Q: What does RPA@r²SCAN give for cubic ZnNiH₃ in Pm3̄m?
A: The energy of formation is 0.30 eV per atom.

Q: What does PET-OMAD-S (machine-learned potential) give for hexagonal Cu₃Ag₃Al₂ in P6̄2m?
A: The elastic constant C44 is 48.57 GPa, the Poisson's ratio (Hill average) is 0.307, the longitudinal speed of sound in a polycrystal is 4.738 km/s, the transverse speed of sound in a polycrystal is 2.498 km/s and the elastic Debye temperature is 342.9 K.